crystal & case & theory & remark & result \\
\hline
Al2SiO5 on GaN(0001) & Ga atom (bonded to 3 N at 1.91 to 1.94 Å and 1 Cl at 2.19 Å; bonded to the added Cl; 1.1 Å into the GaN from the interface at the Ga face (0001) of GaN) at a Ga dangling bond (backed by three N) with added Cl (charge 0; 0.1 Å into the GaN from the interface at the Ga face (0001) of GaN) in a stack & PBEsol ΔSCF on HSE06 geometries & atoms' shifts narrowly missed their lab check; one small model of the interface; includes a wider rearrangement of the stack & Ga 2p core-level shift relative to the same atom in the defect-free structure 0.69 eV; contribution of initial-state effects to the gallium 2p XPS shift compared with the same atom without the defect 0.61 eV; ΔE$_{B}$^final(Ga 2p), screening term only, vs. the same atom without the defect 0.08 eV \\
amorphous phase of In-Ga-Zn-O with 1:4:1 cation stoichiometry & O atom (bonded to 1 In and 2 Ga; 2.99 Å from the defect) at interstitial H (charge -1; as a hydroxyl; nearest metals Ga at 2.5 Å, Ga at 2.5 Å, Ga at 2.7 Å, Ga at 2.9 Å and Zn at 2.9 Å) & DFT-r2SCAN & such values missed their lab check; a learned potential made the glass; metals trap two of the electrons, and in HSE06 such forms are almost never as stable as charge +1; includes a lasting rearrangement of the glass & ¹⁷O quadrupole coupling C_Q (eQV_zz/h) 4.28 MHz; EFG tensor asymmetry 0.52 \\